[r2SCAN-D4//ωB97X-D3(BJ)] gaseous Mn(allyl)2⁻, quintet, anion of: bis(allyl)manganese (remark: a ground state's spin is unsure): septet electronic energy relative to the quintet = 0.33 eV
[r2SCAN-D4//ωB97X-D3(BJ)] gaseous Cr(OH)⁻, quintet, anion of: hydroxochromium: septet electronic energy relative to the quintet = 0.08 eV
[r2SCAN-D4//ωB97X-D3(BJ)] gaseous MnF2⁻, quintet, anion of: manganese difluoride: septet electronic energy relative to the quintet = 0.31 eV
[ωB97M-V//ωB97X-D3(BJ)] gaseous MnCl2⁺, quintet, cation of: manganese dichloride: septet electronic energy relative to the quintet = 0.46 eV
[r2SCAN-D4//ωB97X-D3(BJ)] gaseous CrMe⁻, quintet, anion of: methylchromium: septet electronic energy relative to the quintet = 0.11 eV
[PBE0-D3(BJ)//ωB97X-D3(BJ)] gaseous ReCl, name: rhenium monochloride (remark: a ground state's spin is unsure): septet electronic energy relative to the quintet = -0.19 eV
[r2SCAN-D4//ωB97X-D3(BJ)] gaseous FeOBr⁺, quintet, cation of: bromooxoiron: septet electronic energy relative to the quintet = 0.87 eV
[PBE0-D3(BJ)//ωB97X-D3(BJ)] gaseous CrH⁻, quintet, anion of: chromium monohydride (remark: a ground state's spin is unsure): septet electronic energy relative to the quintet = -0.03 eV
[B2GP-PLYP-D3(BJ)//ωB97X-D3(BJ)] gaseous MoMe⁻, quintet, anion of: methylmolybdenum (remark: spin-contaminated): septet electronic energy relative to the quintet = 0.32 eV
[r2SCAN-D4//ωB97X-D3(BJ)] gaseous CrF⁻, quintet, anion of: chromium monofluoride: septet electronic energy relative to the quintet = 0.00 eV
[r2SCAN-D4//ωB97X-D3(BJ)] gaseous Mo(allyl)⁻, quintet, anion of: (allyl)molybdenum (remark: a ground state's spin is unsure): septet electronic energy relative to the quintet = 0.26 eV